Computed values

Q: What does r²SCAN give for C on O's site in α-Al2O3 in R-3c (neutral, 2 unpaired electrons)?
A: The C–Al interatomic distance (2 closest Al neighbours) is 1.93 angstrom, the stretching force constant between carbon and each of its 2 nearest aluminum atoms is 11.6 eV/Å², the C–Al distance (3rd to 4th nearest Al atoms) is 2.08 angstrom and the k_stretch(C–Al) for the 3rd–4th nearest Al is 4.2 eV/Å².